crystal, system, functional, remark, energy of the reaction-path starting point relative to the neutral dangling bond and H2 at infinite separation [eV], reaction energy from isolated reactants to isolated products [eV]
"near-interface Si dangling bond backed by three C, SiO2 on 4H-SiC(1-100)", "0.2 Å into the 4H-SiC from interface 1, total charge 0, reaction: Si• + H2 → Si-H + H", HISS, one path at one site in one model; the same calculation in HSE06 missed its lab check, 0.02, 0.60